First-principles data

a Si dangling bond (backed by three Si) near the interface of HfO2 on Si(001), 0.7 Å into the Si from interface 2, the lower (001) face of Si against HfO2, total charge 0, reaction: Si• + HCl → Si-Cl + H / LC-ωPBE + transition-state theory with a kT/h prefactor (remark: one path at one site in one model; the bonds that change differ from those named; the released atom ends up bonded, not free; an end point may not be fully relaxed; the products have a lower arrangement; not checked against measurements) / log10 of the backward rate constant in s⁻¹, including ZPE correction, at 125 °C -2.1 / log10 of the backward rate constant in s⁻¹, including ZPE correction, at 400 °C 4.3
amorphous SiO2 with 4.1×10¹⁴ OH/cm², reaction Mo(CO)6 → Mo(CO)5* + CO at a full inhibitor layer of butylphosphonic acid (bound by BuPO3H2 + OH* → PC4H10O3* + H2O; 3.4 per nm²), less one molecule per cell,, 1.45 nm² cell / ωB97M-V//r²SCAN+rVV10 (remark: not checked against measurements; one patch of a glass that a learned potential made; the slab has a lower form) / reaction energy from the separated reactants to the adsorbed products 0.61 eV / ΔE, separated reactants → separated products 0.78 eV
calcium-doped Hf0.5Zr0.5O2 in the polar Pca2_1 phase, Ca on 3.12% of cation sites with compensating V_O on 1.56% of O sites, clamped to the polar phase's (111) plane at +1% biaxial strain, in its own lowest orientation, one quasi-random Zr16Hf15CaO63 cell / r²SCAN+rVV10 / ECN of Ca 6.0 / mean bond length around Ca 2.308 Å / ECN of Hf 6.7 / mean bond length around Hf 2.134 Å / ECN of Zr 6.6 / mean bond length around Zr 2.148 Å
CaF2-type cobalt disilicide, Ti substitutional on Co (TiCo) / r²SCAN (remark: not checked against measurements) / minimum principal component of the elastic dipole tensor (positive = expansive) 1.3 eV / P2, elastic dipole tensor eigenvalue with P1 ≤ P2 ≤ P3 (positive for expansion) 19.4 eV / highest principal component of the elastic dipole tensor, P_max (positive for expansion of the host) 19.4 eV
InGaZnO4 quenched into the amorphous state at 270 K ps⁻¹, O atom (neighbours Ga at 1.96 Å (which has 5 O), In at 2.08 Å (4 O), Zn at 2.24 Å (5 O), In at 2.26 Å (6 O); 3.51 Å from the defect) at an O vacancy (charge +1; the missing O was bonded to 2 In and 1 Ga; nearest metals In at 2.0 Å, In at 2.1 Å, Ga at 2.3 Å, Ga at 3.5 Å and In at 3.8 Å) / r²SCAN (remark: not checked against measurements; a learned potential made the glass; this form is never the stable one in HSE06) / ¹⁷O a_iso -50.8 MHz / smallest-magnitude principal component of the oxygen-17 hyperfine interaction -34.3 MHz / intermediate-magnitude ¹⁷O A-tensor principal component -34.5 MHz / ¹⁷O HFC tensor principal value of greatest magnitude -83.4 MHz
2H-tungsten diselenide, O–O defect pair (OSe–OSe), 2H polytype, at the measured lattice, charge 0, atom: O with 3 W at 2.07 Å and 1 O at 2.35 Å, part of the defect / PBEsol ΔSCF on r²SCAN geometries (remark: such values missed their lab check) / O 1s BE shift referenced to the oxygen-on-selenium defect with charge 0 -0.04 eV
gas-phase reaction [Mg(iBu)2]2 → 2 Mg(iBu)2 / r²SCAN-D4//PBE0-D3(BJ) (remark: not checked against measurements) / Δ_dissH(298 K) 115.9 kJ/mol
RuO4 on NH-precovered Ru(0001) (7.9 NH/nm²), 1.02 nm² cell / rev-vdW-DF2 (remark: the layer rearranges into a higher form than its reference, and a lower one may exist; an adsorbed state may be short-lived) / q_Bader(ads) -2.20 e / adsorption-induced work function shift Δφ 0.53 eV / top harmonic vibrational frequency of the adsorbed species 642 1/cm
NH2-terminated GaN(0001) with NH3 replacing NH2 on one in four of the top Ga atoms / HSE06 ΔSCF on r²SCAN+rVV10 geometries (remark: its lab check passed, but had no case like this; the slab has an unscreened polarization field) / N 1s core ionization energy at an interior site around 6 Å deep (from the vacuum level, calibrated to one experimental peak) 401.04 eV
transition state in the aqueous cleavage of the Si-C bond of SiF3-CH3 (a cluster model of a low-k organosilicate) by water, no further explicit waters, etchant at 1 mol/L, direct path with no adduct; at this point: Si-O forms, Si-C breaks and H transfer / ωB97M-V/SMD//B3LYP-D4 / Si-C WBO (bond to leaving group) 0.46 / net atomic charge of the silicon centre from intrinsic atomic orbitals 2.03 e / IAO atomic charge on the departing C atom -0.95 e / WBI of the forming Si–O bond 0.57
gas-phase dissociative ionization e⁻ + AlH2(NMe3) → AlH(NMe3)⁺ + H + 2 e⁻ / r²SCAN-D4//ωB97X-D3(BJ) (remark: not checked against measurements) / thermochemical threshold at 0 K 8.75 eV
bond scission of adsorbed BH3 that gives BH2* and H* on rhodium (111) / optB88-vdW//rev-vdW-DF2 (remark: not checked against measurements) / reaction energy with each species adsorbed separately -0.13 eV